Calculated properties

| formula | case | functional | remark | result |
|---|---|---|---|---|
| isolated slab with 6 metal-atom layers built from bulk ferroelectric Pca21 HfO2 in the (100) orientation | polar axis ∥ c, double-sided H2O adsorption at 1 per 25 Å² per face | HSE06 on r²SCAN+rVV10 geometries | not checked against measurements; sensitive to the arrangement of H; the k-mesh can miss a band edge | EA (bulk band edge, mean of both faces) 1.83 eV |
| isolated slab with 8 metal-atom layers built from bulk ferroelectric Pca21 Hf0.5Zr0.5O2 in the (101) orientation | polar axis c, Hf and Zr in alternate planes, with 1 × (O replaced by N on the positive face and H⁺ added on the negative face) per 37 Å² cell | HSE06 on r²SCAN+rVV10 geometries | not checked against measurements; sensitive to the arrangement of H; the k-mesh can miss a band edge | electron affinity (EA) based on the bulk conduction band edge, on the face with positive polarisation charge 1.51 eV; electron affinity from the bulk CBM at the negative polar surface 1.05 eV |
| isolated slab with 8 metal-atom layers built from bulk ferroelectric Pca21 ZrO2 in the (101) orientation | polarization along the c axis, (1×2) surface cell, 1 O²⁻ added to the positive side and 1 removed from the negative side per 74 Å² | one-shot HSE06 on r²SCAN+rVV10 orbitals and geometries | not checked against measurements; the k-mesh can miss a band edge | electron affinity (EA) based on the bulk conduction band edge, on the face with positive polarisation charge 1.98 eV; electron affinity from the bulk CBM at the negative polar surface 1.57 eV |
| (110) slab in vacuum with 9 cation layers cleaved from bulk rock-salt AlN (space group Fm-3m) | clean slab | HSE06 on r²SCAN+rVV10 geometries | not checked against measurements; the k-mesh can miss a band edge | EA (bulk band edge, mean of both faces) -0.27 eV |
| a free-standing (010) film of 7 cation layers cut from brookite (Pbca) TiO2 | indexed on a 9.2 × 5.4 × 5.1 Å cell, bare | one-shot HSE06 on r²SCAN+rVV10 orbitals and geometries | not checked against measurements; one-shot gaps come out too wide in this compound; the k-mesh can miss a band edge | χ (mean of both faces) 3.71 eV; calculated VBM–CBM gap (counting any surface states) 4.53 eV |
| unsupported (100) slab of rutile SnO2 (space group P42/mnm) containing 6 cation layers | -2% equibiaxial strain, adsorbate-free | one-shot HSE06 on r²SCAN+rVV10 orbitals and geometries | not checked against measurements; a one-shot gap may be too wide; the k-mesh can miss a band edge | χ (mean of both faces) 6.03 eV; calculated VBM–CBM gap (counting any surface states) 3.31 eV |